SrMnSi, (100)-oriented film, approximately 10 Å thick, indexed in the unit cell of the ordered structure; optPBE-vdW; work function 3.31 eV
Zr2VSe6, neutral vanadium-on-Zr antisite in a sheet, 36 atoms per supercell; r²SCAN; work function 5.96 eV
Y3PTe2 in P-3m1, No. 164, (10-10) surface, slab thickness = 14.3 Å; HSE; work function 3.45 eV
MnCu2Ga in Fm-3m, No. 225, (110) surface, slab thickness = 4.1 Å; r²SCAN; work function 4.45 eV
Mg2Rh in Cmcm, No. 63, (010) surface, slab thickness = 13.6 Å; r²SCAN; work function 3.69 eV
PtPd4Cu4 in I4/mmm, (110) surface, 11.4 Å film; r²SCAN; work function 4.93 eV
Co3NiSiGe in Pmn21, (100) surface, 7.4 Å film; GGA-PBEsol; work function 4.95 eV
Ru2RhAl3 in P-3m1, No. 164, (10-10) surface, slab thickness = 14.6 Å; mBEEF; work function 4.54 eV
Y3BiTe2 in C2/m, No. 12, (010) surface, slab thickness = 13.0 Å; MS-B86bl; work function 2.72 eV
tantalum hemicarbide (Ta2C) in P-31m, No. 162, (11-20) surface, slab thickness = 10.7 Å; HSE; work function 3.61 eV
ordered Hf0.5Zr2.5In2 in P4/mmm, No. 123, (110) surface, slab thickness = 8.8 Å; HSE; work function 3.92 eV
Mn2Ge in I4/mmm, No. 139, (001) surface, slab thickness = 6.1 Å; LDA; work function 4.56 eV
AgCu2Al in P4mm, No. 99, (110) surface, slab thickness = 8.7 Å; GGA-PBEsol; work function 4.75 eV
vanadium diselenide (VSe2), neutral vanadium-on-Se antisite in a sheet, 36 atoms per supercell; LDA (remark: doubtful); work function 5.45 eV
Ca2ZnGa6 in C2/m, No. 12, (110) surface, slab thickness = 15.1 Å; WC; work function 2.96 eV
Ti4CrN5 in I4/mmm, No. 139, (110) surface, slab thickness = 8.4 Å; HSE (remark: not the ground state); work function 2.79 eV
HfZr3Au2 in P4mm, (110) surface, 6.9 Å film; r2SCAN+rVV10+SOC; work function 3.91 eV
MnBiO4 in I41/amd, No. 141, (110) surface, slab thickness = 10.2 Å; r²SCAN; work function 5.96 eV
VRu4Ge3 in I4/mmm, No. 139, (100) surface, slab thickness = 8.4 Å; GGA-PBEsol; work function 4.70 eV
Nb2Co3Sn, (10-10) film, about 9 Å thick (on the ordered crystal's own axes), with Ni for the outermost Co; GGA-PBEsol; work function 4.36 eV
Hf2Se in P63/mmc, (0001) surface, 12.2 Å film; GGA-PBEsol; work function 4.29 eV
YSc2Cu in Cmcm, No. 63, (110) surface, slab thickness = 12.7 Å; vdW-DF2; work function 2.54 eV
TaNbAgS4, neutral Ta vacancy (V(Ta)) in a sheet, 28 atoms per supercell; HSE (remark: doubtful); work function 6.08 eV
SrLa5Ag6, (010)-oriented film, slab thickness ca. 8 Å, Miller indices {110} in the underlying cubic lattice, Au substitution at the outermost Ag positions; vdW-DF-cx; work function 2.41 eV
MgZrPd2 in P4/mmm, No. 123, (110) surface, slab thickness = 4.5 Å; optB88-vdW; work function 3.92 eV
Sc5SiTe4 in I4/m, (100) surface, 4.5 Å film; GGA-PBEsol; work function 3.60 eV
TiW6 in R-3, No. 148, (11-20) surface, slab thickness = 11.8 Å; GGA-PBEsol; work function 4.60 eV
Ni6Cu5Al in Immm, No. 71, (001) surface, slab thickness = 5.3 Å; HSE; work function 4.67 eV
V2RhPt3 in Pmm2, (110) surface, 8.7 Å film; WC; work function 5.00 eV
YSc4Pd5 in P4/mmm, No. 123, (110) surface, slab thickness = 9.4 Å; r²SCAN; work function 3.42 eV
BaAu2InBi in I-4m2, No. 119, (100) surface, slab thickness = 9.4 Å; r²SCAN; work function 3.69 eV
CaIrB in C2/m, (100) surface, 10.5 Å film; r²SCAN; work function 4.08 eV